Simulation summary

Within r²SCAN+D3(BJ)-ATM, a neutral Mg vacancy (8-fold site) in Mg4Cu5Zn (P4/mmm) (40-atom cell, from the pure elements) is found to have a defect formation energy of 1.77 eV.